Computed values

With r²SCAN+rVV10//rev-vdW-DF2, we obtain for Ru(Me-amd)2(CO)2 adsorbed on Ru(0001) (Me-amd: N,N'-dimethylacetamidinate) (remark: the same calculation in rev-vdW-DF2 missed its lab check) an E$_{ad}$ (negative = bound) of -4.30 eV and a formation energy w.r.t. Ru(s) + CH$_4$(g) + NH$_3$(g) + H$_2$O(g) + H$_2$(g) of 10.62 eV. With optB88-vdW//rev-vdW-DF2, we obtain for AlHI$_2$ on Mo(110) (remark: the same calculation in rev-vdW-DF2 missed its lab check; a bond is so stretched that an adsorbate may be little more than its pieces; some starts fell apart, so it may be short-lived) an E$_{ad}$ (negative = bound) of -4.04 eV and a reaction energy of formation from solid aluminum, gaseous HI and gaseous H$_2$ of -5.67 eV.